Calculations on the Nb-La pair (Nb_{Hf}–La_{Hf}) in monoclinic HfO2 (space group P21/c, #14) (energetically preferred configuration in each charge state) with r²SCAN (remark: not checked against measurements) yield a relaxation volume (charge -1, Fermi level at the valence band top) of 12.8 Å³ and a relaxation volume (charge -1, Fermi level at the conduction band bottom) of 11.9 Å³.

With HSE06, we obtain for the Li-C pair (Li_{i}–C_{O}) in β-Ga2O3 (charge 0, spin 1/2, on the O site with 4 Ga at a mean 2.01 Å, about C1 symmetry, nucleus: Ga with 5 O at 1.89 to 2.14 Å, 1 C at 2.00 Å and 1 Li at 2.27 Å, 2.0 Å from the atom with the most spin) (remark: this charge is never the stable one; the isotropic part lacks core polarization) a principal ⁶⁹Ga hyperfine value (smallest in size) of -112 MHz, a principal ⁶⁹Ga hyperfine value (middle in size) of -119 MHz and a principal ⁶⁹Ga hyperfine value (largest in size) of -121 MHz.

Calculations on Ca on In's site in bixbyite In2O3 (space group Ia-3) (on the In site with 6 O neighbours at a mean 2.18 Å, net spin 2 μB at charge +1 and 1 μB at charge 0) with DD-r2SCAN (remark: the same atoms are lower as another defect; the host also self-traps holes; from an extrapolated curve; such barriers missed their lab check, and real ones can be far lower) yield a classical capture barrier from the configuration-coordinate curves (hole capture at charge 0) of 0.00 eV and a Marcus capture barrier (hole capture at charge 0) of 0.02 eV.

Calculations on Ir on Zr's site in monoclinic ZrO2 (space group P21/c) (charge -2, spin 1/2, about C1 symmetry, nucleus: O with 1 Ir at 1.99 Å and 3 Zr at 2.12 to 2.28 Å, 1.99 Å from the atom with the most spin) with HSE06 (remark: this charge is never the stable one) yield an isotropic ¹⁷O hyperfine coupling a of -4.27 MHz, an axial ¹⁷O hyperfine coupling b (A∥ = a + 2b) of -9.65 MHz, a quadrupole coupling eQVzz/h of ¹⁷O of -2.53 MHz, a field-gradient asymmetry η of 0.78, a net spin on the atom (in its Voronoi cell) of 0.063 electrons and a net s spin on the atom (in its PAW sphere) of 0.001 electrons.

Calculations on an O atom (neighbours Ga at 1.97 Å (which has 5 O), Ga at 1.99 Å (6 O), In at 2.16 Å (6 O), In at 2.17 Å (6 O)) in In-Ga-Zn oxide (amorphous, 1:4:1 metal atomic ratio) (no defects, quench #4, broadening = 1 eV, energy calibrated to expt. ZnO peak) with r2SCAN with half a core hole (remark: not checked against measurements; a learned potential made the glass) yield a peak cross-section of the O K-edge absorption (1st of 4 peaks) of 0.86 Mb, a peak cross-section of the O K-edge absorption (2nd of 4 peaks) of 0.77 Mb, a peak cross-section of the O K-edge absorption (3rd of 4 peaks) of 1.00 Mb and a peak cross-section of the O K-edge absorption (4th of 4 peaks) of 0.57 Mb.

With PBEsol, we obtain for the band of the antisymmetric N-H stretch of weakly hydrogen-bonded NH2 bonded to Hf and Si (mixed with the N-H stretch of weakly hydrogen-bonded NH bonded to two Si; one mode per cell) at the reacting site after the step N-H* + Hf(NMe2)4 → N-Hf(NMe2)3* + HNMe2 on β-Si3N4(0001) with 6.0 NH2/nm² and 6.0 NH/nm² (in-plane cell area of 1.5 nm²) (remark: not checked against measurements; the product may have lower forms) an infrared intensity (per cell, field normal to the surface) of 1.7 km/mol.

Calculations on an O atom (of a hydroxyl; neighbours Zn at 2.05 Å (which has 4 O), In at 2.13 Å (6 O), In at 2.26 Å (5 O); H at 0.983 Å; 0.98 Å from the defect) at interstitial H (charge -1; as a hydroxyl; nearest metals In at 2.4 Å, In at 2.5 Å, Zn at 2.6 Å, In at 2.7 Å and In at 2.8 Å) in amorphous In-Zn-O with In:Zn = 2:1 with r²SCAN (remark: such values missed their lab check; a learned potential made the glass; it may ionize in a larger cell; metals trap two of the electrons, and in HSE06 such forms are almost never as stable as charge +1; includes a lasting rearrangement of the glass) yield a quadrupole coupling C_Q of ¹⁷O of -4.79 MHz and a field-gradient asymmetry η of 0.18.

Calculations on CH3CH(CH3)OH(ads) → CH3CH(CH2)OH(ads) + H(ads) on Ru(0001) at a CH2CHCH2 precoverage of 2.9 nm⁻² (in-plane cell area 1.02 nm²) with rev-vdW-DF2 yield a C-H distance in the transition state (breaking bond) of 1.50 Å, a magnitude of the transition state's imaginary frequency (rigid slab) of 944 cm-1, a net Bader charge on the adsorbate in the transition state of -0.16 e and a zero-point correction to the forward barrier of -0.14 eV.

Calculations on an O atom (bonded to 2 In and 1 Ga; 3.43 Å from the defect) at an O vacancy (charge 0; the missing O was bonded to 3 In; nearest metals In at 1.6 Å, In at 1.8 Å, In at 2.3 Å, Ga at 3.6 Å and In at 3.8 Å) in amorphous In-Ga-O with In:Ga = 3:1 with HSE06 on r2SCAN geometries (remark: such values missed their lab check; a learned potential made the glass; the sign means little, as η is near 1) yield a quadrupole coupling C_Q of ¹⁷O of -4.10 MHz.

With rev-vdW-DF2, we obtain for the reaction Si3H8* → SiH3SiHSiH3* + H* on Si-terminated PtSi(011) (axes b < a < c) precovered with 3.8 CH3 per nm² (in-plane cell area 1.58 nm²) (remark: this method missed its lab check on clean surfaces' barriers) an activation barrier from the adsorbed reactant of 0.21 eV, a reverse activation barrier from the separately adsorbed products of 1.54 eV, an energy of the transition state relative to the gas-phase reactant of -0.32 eV and an energy of the transition state less that on the clean surface, both relative to the gas of 0.01 eV.

Calculations on an O atom (bonded to 1 In and 2 Ga; 2.72 Å from the defect) at an O vacancy holding one H (charge -1; as H on metal; the missing O was bonded to 3 In and 1 Ga; nearest metals Ga at 2.0 Å, In at 2.3 Å, In at 2.3 Å, In at 2.4 Å and Ga at 2.8 Å) in In-Ga-Zn oxide (amorphous, 2:3:1 metal atomic ratio) with r²SCAN (remark: such values missed their lab check; a learned potential made the glass; it may ionize in a larger cell; metals trap two of the electrons, and in HSE06 such forms are almost never as stable as charge +1; includes a lasting rearrangement of the glass) yield a quadrupole coupling C_Q of ¹⁷O of 5.72 MHz and a field-gradient asymmetry η of 0.26.

Calculations on the vacancy-Ni pair (V_{Zr}–Ni_{Zr}) in cubic ZrN (in the energetically most favorable arrangement on its migration route) with RPBE (remark: a rival form or path lies close; not checked against measurements) yield a lowest principal value of the elastic dipole (positive if it expands the crystal) of -9.4 eV, a middle principal value of the elastic dipole (positive if it expands the crystal) of -5.0 eV and a highest principal value of the elastic dipole (positive if it expands the crystal) of -1.5 eV.